VHfSSe3 (No. 156) (+2% strain along [11-20], no Poisson relaxation) was studied in PBE+D3(BJ), where its density of states within about 0.2 eV of the Fermi energy equals 0.312 states/eV per atom, its spin polarisation in the vicinity of the Fermi level equals 70.45 %, its largest on-site spin moment equals 1.208 μ_B, its E_strain equals 2.815 meV per atom and its uniaxial stress (tension positive) equals 2.155 GPa.